Formula; Method; Ge-Cl bond length to the leaving ligand in the reactant [angstrom]; Cumulative Wiberg-Mayer bond order of the leaving ligand to the remaining fragment; Relaxed bond force constant k_relaxed for the bond that dissociates [N/m]; Bader fragment charge of the leaving ligand before dissociation [e]; Unrelaxed electronic dissociation energy [kJ/mol]
the gas-phase reaction GeCl3(NEt2) → GeCl2(NEt2) + Cl; PBE0-D3(BJ); 2.147; 0.83; 234; -0.55; 378